crystal  symmetry  case  method  remark  result
alpha-quartz silica  -  (H_i–V_Si) defect complex, charge state -3, C1 symmetry  DFT (r2SCAN)  may depend on the cell's size and k-points  H-O bond distance at the defect site 1.051 Å; H···A distance (A = nearest acceptor faced by the defect H, here O) 1.44 Å; net spin magnetic moment 0 μB
monoclinic HfO2  P21/c  vacancy of Hf next to interstitial H, charge -1, at a 3-fold site of O, C1 symmetry  DFT (r2SCAN)  the structure may be metastable in r2SCAN; the structure changed as it relaxed  H-O bond distance at the defect site 0.972 Å; H···A distance (A = nearest acceptor faced by the defect H, here O) 2.232 Å; oxygen–oxygen bond distance in the defect centre 1.469 Å; net spin magnetic moment 0 μB